hybrid DFT (HSE06) run on Ca3SnSe4 (space group P4/mmm) finished: volume = 26.6 Å³/atom